With r2SCAN, we obtain for orthorhombic Y₂AuSi [No. 38] a mean atomic volume of 23.4 Å^3/atom.
Calculations on Cs2IrI2Cl4 [I4/mmm] with r²SCAN+rVV10 yield a (ρλ)_max (worst transport axis) of 75.0 ×10⁻¹⁶ Ω m² and a current spin polarisation P of -100 %.